We ran r2SCAN on KTlO2 (R-3m) and found that its computed band gap is 1.30 eV.

We ran r2SCAN on YAgS2 (R3m) and found that its computed band gap is 2.05 eV.

When Sr2SbBr (R-3m) is calculated with HSE06, the computed band gap is 1.61 eV.

When LiGaGe-type lithium zinc antimonide is calculated with HSE06, the computed band gap is 1.03 eV.

We ran r2SCAN on Li3LaBi2 (#164) and found that its computed band gap is 0.42 eV.

Measurements on Mo3Os (Pm-3n) find a band gap of 0 eV (A15, a metal, no gap). When A15 Mo3Os (Pm-3n) is calculated with r2SCAN, the computed band gap is 0.00 eV.

In the lab, Cs2LiYBr6 (Fm-3m) shows a band gap of 5.7 eV. We ran r²SCAN+rVV10 on Cs2LiYBr6 (CLYB) (#225) and found that its computed band gap is 4.53 eV.

We ran HSE06 on NaMgAs (#129) and found that its computed band gap is 1.81 eV.

We ran r2SCAN on NaNiH3 (#221) and found that its computed band gap is 0.31 eV.

When cubic cesium lead bromide is calculated with DD-r²SCANH with spin-orbit coupling, the computed band gap is 1.56 eV.

We ran r2SCAN on ErPtSi (Pnma) (remark: 4f levels left out) and found that its computed band gap is 0.00 eV.

We ran r²SCAN+D4 on α-TiNBr (Pmmn) and found that its computed band gap is 0.90 eV.